## In6NP4As (R3)
r²SCAN results
enthalpy of formation: -0.27 eV/atom

## Al2Si2O7 (P21/c)
LAK results
remark: doubtful: it includes the strain energy of another functional's geometry
enthalpy of formation: -3.17 eV/atom
experiment: Al2Si2O7 (metakaolinite): formation enthalpy -3.125 eV/atom (298 K)